DFT results

Formula  Symmetry  Functional  Result
Ca2CmSbO6  Pc  r²SCAN shifted to the HSE06 gap  direct absorption edge (α = 1 μm⁻¹) 5.72 eV; calculated offset of the absorption onset above the band gap 0.60 eV; direct absorption edge (α = 10 μm⁻¹) 6.25 eV; 589 nm absorption coefficient due to k-conserving transitions 0.00 per μm; ideal solar cell efficiency for a 0.5 μm thick absorber with direct absorption only 0.0 %
La3FeAlS7  P63  r2SCAN  average spin moment per Fe atom including induced moments 3.88 μ_B
Y3Cu  P4/mmm  r2SCAN  minimum yttrium–copper bond distance d_min 3.00 Å; shortest Y–Y bond length 3.39 Å
Fe14RhIr  P4/mmm  r2SCAN  unscreened plasma frequency 5.11 eV; root mean square (RMS) electron velocity on the Fermi surface 4.33 ×10⁵ m/s; ρλ 10.9 ×10⁻¹⁶ Ω m²; minimum unscreened plasma frequency 5.07 eV; ωp,max 5.20 eV; resistivity × MFP along the best axis 10.6 ×10⁻¹⁶ Ω m²
layered LiFe(SO4)(OH)  -  r²SCAN+U  electron effective mass along [010] 36 mₑ
InCrF6  R-3  r²SCAN+U  local magnetic moment on Cr 2.42 μ_B
Zr3PdPtAuZn3  P-6  r2SCAN  unscreened Drude plasma frequency ħω_p 3.26 eV; lowest bare plasma energy over all polarisations 2.16 eV; lowest plasmon energy 13.46 eV; quasi-static Q_LSPR (−ε1/ε2) at 633 nm 0.06; total solar absorptance of an opaque surface 42 %; luminous transmittance T_lum for a 10 nm thin film 19 %
V3W2O12  Pbcn  r²SCAN+U  magnitude of ms(W) with SOC 0.34 μ_B; net spin magnetisation including spin-orbit coupling 2.96 μB per formula unit
Nb2V3Si4  P21/c  r2SCAN  elastic constant C46 -7.1 GPa
Sc12Ni6Si  Im-3  r2SCAN  mass density 4.29 g cm⁻³
C3H18ClLaNO13P3  Cc  r²SCAN+rVV10  average Bader volume per Cl atom 31.9 Å3
CaTaAsO6  P-31c  r2SCAN  mean Bader charge on calcium atoms 1.68 e; mean Bader charge on tantalum atoms 3.02 e; mean Bader charge on arsenic atoms 2.89 e; mean Bader charge on oxygen atoms -1.26 e